First-principles data

When a Zn atom (bonded to 4 O; 2.81 Å from the defect) at interstitial H (charge -1; as a hydroxyl; nearest metals Zn at 2.4 Å, Zn at 2.4 Å, Zn at 2.5 Å, Zn at 2.8 Å and In at 2.9 Å) in non-crystalline In–Ga–Zn oxide with [In]:[Ga]:[Zn] = 1:1:2 is calculated with r2SCAN (remark: such values missed their lab check; a learned potential made the glass; it may ionize in a larger cell; metals trap two of the electrons, and in HSE06 such forms are almost never as stable as charge +1; includes a lasting rearrangement of the glass; the sign means little, as η is near 1), the zinc-67 quadrupolar coupling C_Q is -11.4 MHz and the quadrupolar asymmetry parameter ηQ is 0.95.
We ran HSE06 on r²SCAN geometries on a Zn atom (bonded to 4 O; 2.57 Å from the defect) at an O vacancy (charge 0; the missing O was bonded to 4 Zn; nearest metals Zn at 1.2 Å, Zn at 1.5 Å, Zn at 2.6 Å, Zn at 3.0 Å and Zn at 3.0 Å) in indium zinc oxide (amorphous, 1 In per 3 Zn) (remark: such values missed their lab check; a learned potential made the glass; it may ionize in a larger cell; includes a lasting rearrangement of the glass) and found that its zinc-67 quadrupolar coupling C_Q is 23.6 MHz.
When a Zn atom (bonded to 4 O at 1.93 to 2.03 Å) (the higher in coupling of 2 such) in gallium zinc oxide (amorphous, 1 Ga per 5 Zn) (defect-free, melt-quenched sample 3) is calculated with r2SCAN (remark: such values missed their lab check; a learned potential made the glass), the zinc-67 quadrupolar coupling C_Q is 21.1 MHz and the quadrupolar asymmetry parameter ηQ is 0.87.
We ran HSE06 on r²SCAN geometries on a Zn atom (bonded to 5 O at 1.89 to 2.44 Å) in gallium zinc oxide (amorphous, 5 Ga per 1 Zn) (defect-free, melt-quenched sample 3) (remark: such values missed their lab check; a learned potential made the glass) and found that its zinc-67 quadrupolar coupling C_Q is -29.3 MHz.
We ran LAK on r²SCAN geometries on a Zn atom (bonded to 4 O; 3.98 Å from the defect) at interstitial H (charge +1; as a hydroxyl; nearest metals In at 2.6 Å, In at 2.7 Å, In at 3.0 Å, In at 3.1 Å and In at 3.1 Å) in indium zinc oxide (amorphous, 2 In per 1 Zn) (remark: such values missed their lab check; a learned potential made the glass; includes a lasting rearrangement of the glass) and found that its zinc-67 quadrupolar coupling C_Q is 16.1 MHz.
We ran LAK on r²SCAN geometries on a Zn atom (neighbours O at 1.94, 1.97, 2.02 and 2.08 Å; nearest metal In at 3.00 Å; 2.35 Å from the defect) at an O vacancy (charge +2; the missing O was bonded to 1 Ga and 3 Zn; nearest metals Zn at 2.4 Å, Zn at 2.5 Å, Zn at 2.6 Å, Ga at 2.7 Å and In at 3.1 Å) in non-crystalline In–Ga–Zn oxide with [In]:[Ga]:[Zn] = 3:2:1 (remark: such values missed their lab check; a learned potential made the glass) and found that its zinc-67 quadrupolar coupling C_Q is 47.2 MHz and its quadrupolar asymmetry parameter ηQ is 0.17.
We ran HSE06 on r²SCAN geometries on a Zn atom (bonded to 4 O; 2.54 Å from the defect) at an O vacancy holding two H (charge +2; as one H on metal and a hydroxyl; the missing O was bonded to 4 Zn; nearest metals Zn at 1.7 Å, Zn at 2.0 Å, Zn at 2.2 Å, Zn at 2.6 Å and In at 3.1 Å) in indium zinc oxide (amorphous, 1 In per 5 Zn) (remark: such values missed their lab check; a learned potential made the glass; includes a lasting rearrangement of the glass; the sign means little, as η is near 1) and found that its zinc-67 quadrupolar coupling C_Q is -24.9 MHz.
We ran HSE06 on r²SCAN geometries on a Zn atom (bonded to 4 O; 3.63 Å from the defect) at interstitial H (charge -1; as a hydroxyl; nearest metals Zn at 2.5 Å, Zn at 2.5 Å, Zn at 2.5 Å, Zn at 2.8 Å and Ga at 3.2 Å) in non-crystalline In–Ga–Zn oxide with [In]:[Ga]:[Zn] = 1:1:4 (remark: such values missed their lab check; a learned potential made the glass; it may ionize in a larger cell; metals trap two of the electrons, and in HSE06 such forms are almost never as stable as charge +1; the sign means little, as η is near 1) and found that its zinc-67 quadrupolar coupling C_Q is 13.9 MHz.